Calculated properties

formula; symmetry; method; DOS at the Fermi level [per eV per atom]
tetragonal CaLa₂Rh₄Sn₃; P4̄m2; DFT (r2SCAN); 0.66